Simulation summary

HSE06 run on SiO2 on pseudomorphic Si0.75Ge0.25(001) with the in-plane lattice constant of Si, Si dangling bond (backed by two Si and one Ge, a centre of the Pb family) with N in place of the Si near the interface, in the Si0.75Ge0.25, 0.9 Å away from interface 1 (remark: one site in one model; not checked against measurements) finished: passivation reaction energy (negative if exothermic) exchanging atoms with N2 molecules and Si (Fermi level at mid-gap of Si0.75Ge0.25) = -1.54 eV